At the DFT (r2SCAN) level, an O atom (neighbours Zn at 1.95 Å (which has 4 O), Zn at 1.98 Å (4 O), In at 2.13 Å (5 O), In at 2.28 Å (5 O); 2.48 Å from the defect) at an O vacancy (charge 0; the missing O was bonded to 2 In and 2 Zn; nearest metals Zn at 1.7 Å, In at 1.9 Å, In at 2.3 Å, Zn at 2.3 Å and Zn at 2.9 Å) in a-InZnO (In:Zn = 1:5) (remark: such values missed their lab check; a learned potential made the glass; it may ionize in a larger cell) shows a ¹⁷O QCC (C_Q) of -1.80 MHz and a η<sub>Q</sub> of 0.07.
At the RPBE ΔSCF on r2SCAN+rVV10 geometries level, an F atom (bonded to C; one of 3 alike) of intact adsorbed CF3 on 0.25 ML O(hcp)/Ru(0001)-(2×2) (coverage 0.99 per nm²) (remark: not checked against measurements) shows a F 1s binding energy shift relative to F bonded to H in gas-phase HF (work function of the adsorbate-free surface added) of -3.74 eV.
At the DFT-LDA level, Ca-Sn co-doped wurtzite AlN with 12.5% Ca and 12.5% Sn on the cation sites (stress-free, one quasi-random Al36Ca6Sn6N48 cell, lowest unconstrained path found for polarization reversal in 48 formula units) (remark: not checked against measurements) shows a polarization switching barrier of 70.3 meV per formula unit.
At the harmonic transition-state theory on RPBE//rev-vdW-DF2 level, bond scission in SiH<sub>3</sub>N(CH<sub>3</sub>)<sub>2</sub>* to give N(CH<sub>3</sub>)<sub>2</sub>* and SiH<sub>3</sub>* on NiSi(010) with a mixed Ni–Si termination (axis convention b < a < c) (remark: a pose with a barely broken bond is lower) shows a log10 of the reverse rate constant in s⁻¹ at 300 °C, per site at unit coverages of 9.2.
According to DFT (r2SCAN), a missing nitrogen atom with 2 added hydrogen atoms near the GaN(0001)/Al<sub>2</sub>O<sub>3</sub> interface (0.9 Å into the GaN from interface 2, the N face, (000-1), of GaN against Al2O3) (remark: one site in one model; not checked against measurements) has a binding energy (positive if bound) relative to 2 separate atoms of interstitial H 5.1 Å into the GaN (Fermi level at mid-gap of GaN) of 2.16 eV and a binding energy (positive if bound) relative to 2 separate atoms of interstitial H 5.1 Å into the GaN (Fermi level at the CBM of GaN) of 3.13 eV.
At the HSE06 on r2SCAN geometries level, an O atom (bonded to 2 In and 1 Zn; to 2 In and 2 Zn without the defect; 3.07 Å from the defect) at an O vacancy (charge 0; the missing O was bonded to 2 In and 2 Zn; nearest metals In at 1.5 Å, Zn at 1.9 Å, Zn at 2.4 Å, In at 2.5 Å and Zn at 2.9 Å) in a-InZnO (In:Zn = 1:2) (remark: such values missed their lab check; a learned potential made the glass; includes a lasting rearrangement of the glass) shows a ¹⁷O QCC (C_Q) of 3.96 MHz.
At the r2SCAN on r2SCAN+rVV10 geometries level, a surface Si atom (bonded to Cl and 2 Si, and to F of the adsorbate; 1.9 Å below the adsorbate-free surface's top heavy atom; one of 2 alike) beside reacted SF4 (split into F2S (with no bond to the surface) and 2 × F (on Si)) on Cl/Si(100)-(2×1) (1 ML, one Cl per dimer atom) (coverage 0.85 per nm²) (remark: other products may be lower) shows a ground-state partial charge on Si from Bader analysis of 1.33 e, a net Bader charge of the core-ionized silicon atom, core-hole charge included of 0.61 e and a difference between the highest and lowest initial-state Si 2p3/2 shifts of like atoms of 0.09 eV.
According to DFT (PBEsol), the band of the Ga-C stretch of CH3 bonded to Ga (one mode per cell) at the reacting site before the step AlMe2* → AlMe* + Me* (earlier: AlMe3 monomer dissociates at its bond to Me) on adsorbate-free amorphous InGaZnO<sub>4</sub> (1.2 nm² cell) (remark: one small patch, and a learned potential made the glass) has an average length of the bonds undergoing the stretching vibration of 1.938 Å.
According to RPBE//rev-vdW-DF2, Ru(C<sub>2</sub>H<sub>5</sub>)F<sub>4</sub> on the mixed aluminum/ruthenium-terminated RuAl (110) surface (remark: the same calculation in rev-vdW-DF2 missed its lab check; some starts fell apart, so it may be short-lived) has a formation energy ΔE<sub>f</sub> with respect to solid ruthenium and gaseous CH<sub>4</sub>, HF and H<sub>2</sub> of 1.76 eV.
According to DFT (r2SCAN), Cu migration along the fcc Ir Σ11 (113)[1-10] symmetric tilt GB (remark: this method missed its lab check) has an energy of substitutional Cu relative to the lowest-energy Cu configuration there of 0.00 eV and a substitutional copper–iridium vacancy pair energy relative to the most stable copper state there of 1.41 eV.
At the LAK with a full core hole on r2SCAN geometries level, an O atom (neighbours Zn at 1.93 Å (which has 4 O), In at 2.07 Å (6 O), In at 2.12 Å (6 O)) in amorphous In-Zn oxide (In:Zn = 1:3) (defect-free, quenched sample 5, 1 eV broadening, energy scale calibrated to ZnO's measured peak) (remark: such values missed their lab check; a learned potential made the glass) shows an E<sub>onset</sub> (O K-edge, σ = 0.25 Mb) of 531.43 eV, an O K-edge XAS centroid (528–548 eV) of 538.16 eV, an energy of the 1st of 5 peaks in the oxygen K-edge X-ray absorption spectrum of 533.6 eV, an absorption peak position E<sub>peak</sub> at the O K edge (peak 2 of 5) of 536.8 eV, an O K-edge XAS peak energy E<sub>peak</sub> (3rd of 5) of 539.6 eV and an O K-edge XAS peak position (4th of 5 peaks) of 541.9 eV.
According to ωB97X-D3(BJ), the reactant complex of the gas-phase oxidative addition Cu(hfac) + SiH2Cl2 → CuH(SiHCl2)(hfac) (singlet; hfac: hexafluoroacetylacetonate) has a scissile Si–H bond distance of 1.47 Å, a Si–H Mayer BO (bond cleaved in the reaction) of 0.95, a Cu–Si separation for the bond created by the reaction of 3.07 Å, a Cu–Si Mayer BO (bond made in the reaction) of 0.06, a Cu–H separation for the bond created by the reaction of 3.24 Å and a Cu–H Mayer BO (bond made in the reaction) of 0.00.
According to PBE0-D3(BJ)//ωB97X-D3(BJ), the gas-phase dissociative ionization e⁻ + Mg(SiMe3)2 → Mg(SiMe3) + SiMe3⁺ + 2 e⁻ (remark: not checked against measurements) has a thermodynamic energy threshold E<sub>thr</sub> at 0 K of 8.40 eV.
According to HSE06 on r2SCAN geometries, an O atom (bonded to 1 In and 2 Ga; 3.02 Å from the defect) at an O vacancy (charge 0; the missing O was bonded to 1 In and 2 Ga; nearest metals In at 1.7 Å, Ga at 1.8 Å, Ga at 2.6 Å, Ga at 3.1 Å and In at 3.8 Å) in non-crystalline In–Ga–Zn oxide with [In]:[Ga]:[Zn] = 3:2:1 (remark: such values missed their lab check; a learned potential made the glass) has a ¹⁷O QCC (C_Q) of 5.93 MHz.
According to LAK on r2SCAN geometries, bulk Ge (Fd-3m) containing Mg_Ge defects at a site fraction of 1.56% (6.8×10²⁰ cm⁻³) (periodic array of neutral dopants, at the undoped r2SCAN lattice, no spin-orbit coupling, conduction band edge taken at L) (remark: not checked against measurements) has a ΔE<sub>C</sub> on doping, lowest sublevel of the split edge of 0.045 eV, a spectral weight of the lowest level of the split conduction band edge of 81 %, a doping-induced shift of the second-lowest level of the split conduction band edge of 0.311 eV and a spectral weight (split conduction band edge, 2nd-lowest level) of 10 %.
According to PBEsol on r2SCAN geometries, a Si<sub>Al</sub> center in AlMo<sub>3</sub> [Pm-3n] (remark: not checked against measurements) has a defect formation energy of dissolved Si, chemical potentials fixed by bulk Si and bulk Al of -0.53 eV.
At the r2SCAN+rVV10 level, a gain peak (mostly the symmetric C-H stretch of CH2 bonded to C and N) in the infrared difference spectrum (after less before, reacting groups only, field normal to the surface, 20 cm-1 line width) of the step O-H* + SiMe3(NEt2) → O-SiMe2(NEt2)* + CH4 on SiO<sub>2</sub> (amorphous, surface OH: 4.1 nm⁻²) (1.5 nm² cell) (remark: not checked against measurements; one small patch, and a learned potential made the glass; the product may have lower forms) shows an IR intensity gain per cell, expressed as a single line of equal peak height of 18 km/mol.
At the G0W0@ωB97X-D3(BJ)//ωB97X-D3(BJ) level, gaseous SnMe3(CH2tBu) (name: trimethyl(neopentyl)tin) (remark: not checked against measurements) shows an IE of occupied level 14, numbered from the top with degenerate levels merged of 22.2 eV, an IE of occupied level 15, numbered from the top with degenerate levels merged of 22.3 eV and an IE of occupied level 16, numbered from the top with degenerate levels merged of 25.6 eV.
According to DFT (r2SCAN), an O atom (bonded to 2 In and 2 Zn; 2.90 Å from the defect) at an O vacancy (charge 0; the missing O was bonded to 2 In and 2 Zn; nearest metals Zn at 1.5 Å, In at 1.9 Å, In at 2.3 Å, Zn at 2.3 Å and Zn at 3.5 Å) in non-crystalline In–Ga–Zn oxide with [In]:[Ga]:[Zn] = 3:1:1 (remark: such values missed their lab check; a learned potential made the glass; it may ionize in a larger cell) has a ¹⁷O QCC (C_Q) of 1.43 MHz and a η<sub>Q</sub> of 0.76.
At the PBEsol on r2SCAN+rVV10 geometries level, a (111) superlattice composed of the perovskites BaTiO<sub>3</sub> and BaSnO<sub>3</sub> (1 and 1 cation planes in turn, stress-free, space group Fm-3m, pseudocubic axes a ≤ b ≤ c) (remark: not checked against measurements) shows an average BEC of Ti along a of 6.02 e, an average Ti Born charge Z* parallel to b of 6.02 e, a site-averaged BEC of Ti along c of 6.02 e, an average BEC of O along a of -2.81 e, an average O Born charge Z* parallel to b of -2.81 e and a site-averaged BEC of O along c of -2.81 e.
According to TASK, oxygen vacancy near the a-Al<sub>2</sub>O<sub>3</sub>/a-SiO<sub>2</sub> interface (0.5 Å into the amorphous SiO2 from interface 1) (remark: one site in one model; shallow levels aren't counted; the defect moves or rebonds away from this site; includes a wider rearrangement of the stack) has an equilibrium trap charge state with E<sub>F</sub> at E<sub>v</sub> of a-Al<sub>2</sub>O<sub>3</sub> of 2 e and a stable charge state with the Fermi level at the conduction band minimum of a-Al<sub>2</sub>O<sub>3</sub> of -2 e.
According to DFT (r2SCAN), a Ga atom (bonded to 4 O; 3.25 Å from the defect) at an O vacancy holding two H (charge 0; as two H on metals; the missing O was bonded to 2 Ga and 1 Zn; nearest metals Ga at 1.7 Å, Zn at 2.6 Å, Ga at 2.6 Å, Ga at 3.1 Å and Ga at 3.1 Å) in non-crystalline In–Ga–Zn oxide with [In]:[Ga]:[Zn] = 1:2:1 (remark: such values missed their lab check; a learned potential made the glass; includes a lasting rearrangement of the glass) has a ⁷¹Ga NMR quadrupolar coupling parameter C_Q of 10.8 MHz and a η<sub>Q</sub> of 0.71.
According to DFT (r2SCAN), an O atom (bonded to 2 In and 1 Ga; 3.82 Å from the defect) at interstitial H (charge -1; as a hydroxyl; nearest metals Ga at 2.5 Å, In at 2.7 Å, Ga at 2.7 Å, Ga at 2.9 Å and Ga at 2.9 Å) in a-InGaO (In:Ga = 1:5) (remark: such values missed their lab check; a learned potential made the glass; metals trap two of the electrons, and in HSE06 such forms are almost never as stable as charge +1) has a ¹⁷O QCC (C_Q) of 5.04 MHz and a η<sub>Q</sub> of 0.40.
At the DFT (r2SCAN) level, the (F<sub>O</sub>–V<sub>Ge</sub>) defect complex in α-quartz GeO<sub>2</sub> [P3<sub>1</sub>21] (charge -1) shows a net Bader charge of one oxygen atom located 3.7 Å from the centre of the defect of -1.30 e, a net Bader charge of one oxygen atom located 3.8 Å from the centre of the defect of -1.25 e, a net Bader charge of one oxygen atom located 4.0 Å from the centre of the defect of -1.27 e, a net Bader charge of one germanium atom located 4.3 Å from the centre of the defect of 2.50 e, a net Bader charge of one oxygen atom located 4.5 Å from the centre of the defect of -1.23 e and a net Bader charge of one oxygen atom located 4.6 Å from the centre of the defect of -1.26 e.
According to DFT (r2SCAN), zinc blende ZnO with Na on 25% of the cation sites and Al on 25% of the cation sites (stress-free, one quasi-random Zn24Na12Al12O48 cell) (remark: not checked against measurements) has a relative energy with respect to the wurtzite phase of 31.9 meV per formula unit.
At the r2SCAN+rVV10 level, the reaction O-H* + GeMe4 → O-GeMe3* + CH4 (first ligand exchange) on hydroxylated α-Al<sub>2</sub>O<sub>3</sub>(0001) (15.3 bridging OH nm⁻²) (1.37 nm² cell) shows a slab HOMO energy vs. vacuum after reaction (any gas-phase product removed) of -4.36 eV, an E<sub>LUMO</sub> of the reacted slab vs. vacuum (any gas-phase product removed) of -0.56 eV and a change in slab dipole per cell along the outward normal from before to after the step, once any volatile product has left of 0.12 e Å.
At the hybrid DFT (HSE06) level, the (F<sub>O</sub>–V<sub>O</sub>) defect complex in cubic O<sub>3</sub>Y<sub>2</sub> (charge 0, spin 1/2, about C1 symmetry) shows a summed spin population Σρ(F) of 0.05 electrons, a summed spin population Σρ(O) of 0.31 electrons and a summed spin population Σρ(Y) of 0.65 electrons.
According to DFT (r2SCAN), Rh on Y's site in YAl3N4 [Cm] (an ordered alloy) (remark: this charge state isn't settled) has a closest rhodium–nitrogen distance, charge state 0 of 2.01 Å, a Rh dopant offset from the lattice site at q = 0 of 0.10 Å, a closest rhodium–nitrogen distance, charge state -2 of 2.07 Å and a Rh dopant offset from the lattice site at q = -2 of 0.42 Å.
At the r2SCAN+rVV10 level, the reaction Ge-Se + HCl → Ge-Cl + H-Se of one molecule with one Ge-Se bond in amorphous GeSe (at one 2.55 Å bond picked for a low transition state, with the attacked Ge bonded to 2 Se, and the leaving Se to 2 Ge at an angle of 107° to the bond, at the transition state) (remark: a learned potential made the glass; the attacked bond doesn't fully break) shows a ν<sub>imag</sub> (rest of the glass frozen) of 150 cm⁻¹, an internuclear distance r between the attacked germanium and the leaving selenium of 2.77 Å, a distance between the attacked Ge and the Cl of the molecule of 2.70 Å, a distance d(Cl–H) between the molecule's Cl and the H being transferred of 1.63 Å and a leaving Se–transferred H separation of 1.66 Å.
At the ωB97X-D3(BJ) level, the transition state of the gas-phase protolysis MnCp2 + CH3OH → Mn(CH3O)Cp + CpH (sextet path) shows a forming H–C bond length of 1.29 Å and a forming-bond H-C Mayer BO of 0.59.
According to ωB97M-V/SMD//B3LYP-D4, H<sub>3</sub>PO<sub>4</sub> attack on a WO<sub>2</sub>(OH)-OWO<sub>2</sub>OH cluster representing WO<sub>3</sub> with W–O bond rupture in aqueous medium (6 further explicit waters, etchant at 1 mol/L, a path on which the metal first binds the new group) (remark: this method missed its lab check; the vibrations don't confirm a saddle; the metal has fewer neighbors than in many solids, so may react far more easily than its film; the metal may hold too few waters; ωB97M-V's barriers on metals are below measured ones; forms with a further bridge, which can be much lower, were left out) has a ΔG‡ at 25 °C (maximum rise in G from the reactants or any prior minimum) of 39.2 kJ/mol and a log10 of the per-bond transition state theory rate in s⁻¹ at 25 °C in 1 M etchant of 5.9.
According to HISS, a N<sub>i</sub> center in ZB AsGa (net spin 0 μB at charge +1 and 1 μB at charge 0, in a metastable form at charge +1) (remark: such values missed their lab check) has a vertical luminescence energy for conduction-band electron capture, initial defect charge +1 of 1.55 eV and a Franck-Condon photoionization energy for hole release from charge +1 of 0.17 eV.